Formula & Space group & Theory & E$_{surf}$ [J/m2] \\
\hline
(100) cubic SrTiO$_3$ surface & No. 221 & r²SCAN & 1.25 \\
(010) La$_3$SiN surface & No. 62 & r²SCAN & 0.79 \\
(11$\bar{1}$) Li$_3$Cu$_8$ surface & No. 2 & r²SCAN & 1.14 \\
(110) LiHg$_2$AlSe$_4$ surface & No. 82 & r2SCAN+rVV10 & 0.59 \\